Simulation summary

Experimentally, SnTe0.2Se0.8 (alloy, Pnma) has an optical gap of 0.6 eV (298 K, Te content approximately 20%, near solubility limit). r2SCAN+rVV10 predicts that ordered SnTe0.2Se0.8 (No. 79) has a calculated smallest valence-to-conduction band separation at the same k-point of 0.48 eV and a calculated band gap with SOC of 0.28 eV.
r²SCAN gives LiCaNb2O6F (No. 119) a ΔEf of -3.06 eV atom⁻¹.
r2SCAN+rVV10 gives YPSe2S2 (No. 2) a slope of Eg versus pressure of -123 meV/GPa, a calculated hydrostatic deformation potential of the gap (dE_g/dlnV) of 2.23 eV, a calculated volume deformation potential of the minimum direct band gap of 2.37 eV and a B of 18.1 GPa.
r²SCAN predicts that CaAg4Al4 (No. 87) has an avg. Bader vol. (Ca) of 18.2 Å^3, an avg. Bader vol. (Ag) of 30.4 Å^3 and an avg. Bader vol. (Al) of 11.5 Å^3.
r²SCAN predicts that Cu3Zn2 (No. 43) has a minimum copper–zinc bond distance d_min of 2.48 Å.
r²SCAN gives K2AgGa3F12 (No. 166) an electric field gradient (EFG) Vzz at potassium nuclei of -0.60 ×10²¹ V/m², a K-site field-gradient asymmetry parameter of 0.00, an absolute value of eQV_zz/h at the potassium nucleus of 0.880 MHz, a K NQR frequency ν_NQR (highest line) of 0.440 MHz, an electric field gradient (EFG) Vzz at silver nuclei of 7.48 ×10²¹ V/m² and an Ag-site field-gradient asymmetry parameter of 0.00.
r²SCAN predicts that TaPd4Au4 (No. 139) has a reflectance at 450 nm of 58 %, a reflectance at 550 nm of 61 %, a reflectance at 633 nm of 63 % and a reflectance at 650 nm of 62 %.
r²SCAN predicts that Pd20Te7 (R-3) has a ρ × λ (worst axis) of 31.7 ×10⁻¹⁶ Ω m².
r²SCAN gives ErAu3Al7 (No. 167) a minimum gold–aluminum bond distance d_min of 2.57 Å and a minimum erbium–gold bond distance d_min of 3.22 Å.
r²SCAN gives HfRuSn (No. 189) a shear modulus G of 62.1 GPa, a Young's modulus E of 166 GPa, a Poisson's ratio ν of 0.34, a crystal density of 12 g/cm^3, a B of 170 GPa and a universal anisotropic index of 1.1.
r²SCAN predicts that Y2Cu3InGa4 (P-4m2) has a CIELAB lightness L* of 77, a CIELAB a* (+ red, − green) of 0.00, a b* of 2 and a CIELAB chroma C* of 2.
r2SCAN+rVV10 predicts that TlCdInBr4 (P21/m) has a V/N of 33.5 Å3/atom.
r2SCAN shifted to the HSE06 gap gives 2H-LiNbS2 a calculated onset energy in excess of the band gap Eg of 0.81 eV, an optical absorption edge at 10 μm⁻¹ (direct transitions only) of 1.97 eV and an ideal solar cell efficiency for a 0.5 μm thick absorber with direct absorption only of 11.9 %.
r²SCAN gives Ca2Cd3O5 (No. 12) a V/N of 13.3 Å3/atom.
r²SCAN gives KEuCu2F8 (No. 97) a Nv at room temperature of 2.3e+21 cm⁻³, an energy separation to the next valence band of the same spin of 0.00 eV and an energy spacing ΔE between the α- and β-spin valence-band tops of 0.02 eV.
r2SCAN+rVV10 predicts that Tl3Y2PuSe6 (No. 12) has an electric field gradient (EFG) Vzz at yttrium nuclei of 0.93 ×10²¹ V/m² and an Y-site field-gradient asymmetry parameter of 0.07.